gaseous C2HCl3⁻, doublet, anion of: trichloroethylene; ωB97X-D3(BJ); minimum C-Cl bond length: 1.713 Å; C–H bond length: 1.080 Å; r(C-C): 1.314 Å